Simulation summary

NiAs-type CoAs (11-24); r2SCAN+rVV10; work function: 5.07 eV
SrPt2As2 in P21/c, (101) surface; r²SCAN; work function: 4.04 eV